1. hexagonal scandium monotelluride in P6_3/mmc, +3% [11-20] uniaxial strain: PET-OMAD-S (machine-learned potential) elastic strain energy 3.466 meV/atom, stress along the uniaxial loading direction (positive for tension) 1.551 GPa
2. lacunar spinel GaS8V4 in F-43m, -0.8% (110) biaxial strain: CHGNet 0.3.0 (machine-learned potential) elastic strain energy 0.487 meV/atom, average in-plane stress (tensile positive) -0.559 GPa
3. double perovskite La2MgO6Ti, +1.5% (001) biaxial strain: PET-MAD-S 1.6 (machine-learned potential) elastic strain energy 4.578 meV/atom, average in-plane stress (tensile positive) 3.990 GPa
4. monoclinic ordered Sn0.5Ge0.5Te in C2/m, under biaxial strain of +1.5% in the (100) plane, other dimensions fixed: PET-MAD-S 1.6 (machine-learned potential) elastic strain energy 3.067 meV/atom, average in-plane stress (tensile positive) 1.058 GPa
5. VCoNiSi6 in I4mm, +3% biaxial strain in the (001) plane: MACE-MPA-0 (machine-learned potential) elastic strain energy 11.39 meV/atom, average in-plane stress (tensile positive) 4.556 GPa
6. trigonal ordered In0.5Ga0.5S0.25Se0.75 in P3m1, -2% [11-20] uniaxial strain: SevenNet-0+D3(BJ) (machine-learned potential) elastic strain energy 1.906 meV/atom, stress along the uniaxial loading direction (positive for tension) -1.171 GPa
7. orthorhombic C2Hf2N3Ti3 in Imm2, under biaxial strain of +2% in the (001) plane, other dimensions fixed: r2SCAN (remark: doubtful) elastic strain energy 16.74 meV/atom
8. w-boron nitride, +3% (0001) biaxial strain: LDA elastic strain energy 33.83 meV/atom, average in-plane stress (tensile positive) 29.44 GPa
9. ordered W0.5Mo0.5O3, atomically thin sheet, isotropic in-plane strain of -1.2%: PET-OMAD-S (machine-learned potential) elastic strain energy 4.704 meV/atom, mean normal membrane stress (tension positive) -3.605 N/m
10. GaInO3 in R3c, +3% biaxial strain in the (0001) plane, other dimensions held: CHGNet 0.3.0+D3(BJ) (machine-learned potential) elastic strain energy 24.70 meV/atom, average in-plane stress (tensile positive) 10.69 GPa
11. A15 GaMo3, +0.75% [001] uniaxial strain: PET-OMat-S (machine-learned potential) elastic strain energy 0.862 meV/atom, stress along the uniaxial loading direction (positive for tension) 2.433 GPa
12. ZrTiO4 in Cmmm, -1.5% uniaxial strain along [001]: PBE elastic strain energy 2.978 meV/atom, stress along the uniaxial loading direction (positive for tension) -5.230 GPa